DFT results

| crystal | system | functional | remark | result |
|---|---|---|---|---|
| As_2O≡Ga• centre near the interface of Al2O3 on Ga-terminated GaAs(001) | 0.5 Å into the GaAs from interface 2, the lower cation-terminated (001) face of GaAs against Al2O3, total charge 0, reaction: among the atoms of Ga• + HCl, a step that breaks Ga-As, O-Al, O-Al and O-H and forms Ga-H, Al-O and O-Al | DFT-r2SCAN | one path at one site in one model; an end point may not be fully relaxed; may include a change elsewhere in the stack; the path dips below its end; not checked against measurements | energy of the final state relative to the neutral dangling bond alone and HCl in the gas -0.17 eV |
| the gas-phase dissociative ionization e⁻ + AlMe(OH)2 → AlMe(OH)⁺ + OH + 2 e⁻ | - | B2GP-PLYP-D3(BJ)//ωB97X-D3(BJ) | not checked against measurements | thermochemical threshold energy at 0 K 12.07 eV |